First-principles data

intermetallic Co₅Al (P4/mmm); DFT-PBEsol; formation energy from the elements: -0.09 eV/atom
intermetallic Fe₆Co₂PtNi (P4mm); DFT-HSE06; formation energy from the elements: -0.32 eV/atom
barium strontium aluminum arsenide (Ba₂SrAl₂As₄) (C2/m); DFT-PBEsol; formation energy from the elements: -0.95 eV/atom
Mg₄CoSTe₄ (I4̄); DFT-r2SCAN; formation energy from the elements: -0.94 eV/atom
MgZnO2 (I41/amd); DFT-r2SCAN; formation energy from the elements: -2.30 eV/atom
intermetallic Co₂PtNi₉ (P4/mmm); DFT-PBEsol; formation energy from the elements: -0.01 eV/atom
(pentafluorophenyl)silver(I) (AgC₆F₅) (Cmcm); PET-MAD-S 1.6+D3(BJ) (machine-learned potential); formation energy from the elements: -0.70 eV/atom
Sc4Te3S4 (C2/m); DFT-r2SCAN; formation energy from the elements: -1.73 eV/atom
PbMg2As2O8 (R-3); DFT-PBEsol; formation energy from the elements: -1.78 eV/atom
Zr₄SeS₅Te₂ (P1); r2SCAN+D3(BJ); formation energy from the elements: -1.63 eV/atom
intermetallic Nb₄Ru₅Al (P4/mmm); DFT-r2SCAN; formation energy from the elements: -0.40 eV/atom
CoAl6 (R-3m), spins ferromagnetic; DFT-PBEsol; formation energy from the elements: -0.10 eV/atom
MgCu₂SiTe₄ (Amm2); optPBE-vdW (remark: doubtful: it includes the strain energy of another functional's geometry); formation energy from the elements: -0.19 eV/atom
potassium mercury chloride (K₂HgCl₄) (C2/m); DFT (LDA) (remark: doubtful: it includes the strain energy of another functional's geometry); formation energy from the elements: -1.57 eV/atom
lanthanum yttrium titanium oxide (LaYTi₂O₆) (P4/mmm); SCAN (remark: doubtful: it includes the strain energy of another functional's geometry); formation energy from the elements: -3.44 eV/atom
cobalt platinum arsenide (CoPtAs) (F4̄3m); DFT-HSE06 (remark: doubtful: it includes the strain energy of another functional's geometry); formation energy from the elements: -0.27 eV/atom
iridium lithium zinc germanide (Ir₈Li₃ZnGe₄) (I4/mmm); mBEEF (remark: doubtful: it includes the strain energy of another functional's geometry); formation energy from the elements: -0.28 eV/atom
hafnium tantalum germanide (HfTaGe) (I4/mmm); r2SCAN-L; formation energy from the elements: -0.55 eV/atom
lutetium manganese germanide (LuMn₂Ge₂) (I4/mmm); SCAN+rVV10 (remark: doubtful: it includes the strain energy of another functional's geometry); formation energy from the elements: -0.50 eV/atom
rock salt magnesium sulphide; RPA@r2SCAN; formation energy from the elements: -1.83 eV/atom; vs lab value: formation enthalpy -82 kcal/mol
Te2Se (P63mc), started as Cmc21; HSE06+D3(BJ) (remark: doubtful: it includes the strain energy of another functional's geometry); formation energy from the elements: 0.09 eV/atom
lutetium copper nitride (LuCu₆N₈) (Fm3̄m); optB86b-vdW (remark: doubtful: it includes the strain energy of another functional's geometry); formation energy from the elements: 0.59 eV/atom
zirconium palladium germanide (ZrPdGe) (P6₃mc); OFR2; formation energy from the elements: -0.85 eV/atom
Cu4BeZnGe2Se6Te2 (Pm); BEEF-vdW; formation energy from the elements: -0.29 eV/atom
Co3Ag4Cu (P2/m); rSCAN (remark: doubtful: it includes the strain energy of another functional's geometry); formation energy from the elements: 0.37 eV/atom
HfTi3Si2C6 (P3m1); rMS-RPBEl (remark: doubtful: it includes the strain energy of another functional's geometry); formation energy from the elements: -0.13 eV/atom
Na4ZnP2 (R-3m); PET-MAD-S 1.6+D3(BJ) (machine-learned potential); formation energy from the elements: -0.52 eV/atom
strontium gallium niobium oxide (Sr₂GaNbO₆) (I4/m); DFT-PBEsol; formation energy from the elements: -2.83 eV/atom
intermetallic TaNb₂W₄Ru (R3̄m); DFT-HSE06; formation energy from the elements: -0.05 eV/atom
yttrium tin telluride (Y₄SnTe₄) (C2/m); DFT-PBEsol; formation energy from the elements: -1.30 eV/atom
intermetallic Au₂InSn₂ (P6₃/mmc); PET-OMAD-S (machine-learned potential); formation energy from the elements: -0.20 eV/atom
lanthanum palladium gallium silicide (La₂Pd₄Ga₃Si) (P4̄m2); DFT-HSE06; formation energy from the elements: -0.98 eV/atom